First-principles data

Si dangling bond (Si_3≡Si•) with added F near the HfO2/Si(001) interface, 0.6 Å into the Si from interface 1, the upper (001) face of Si against HfO2 by HSE06 (remark: one site in one model; a nearby site is lower; a lower state of another sort isn't counted; the site was built around H, so may be tight; a lower structure may be missing; not checked against measurements) => binding energy ΔEb at EF − EV(Si) = 0 (reference: F interstitial 7.9 Å into the Si, positive for a bound state) 2.05 eV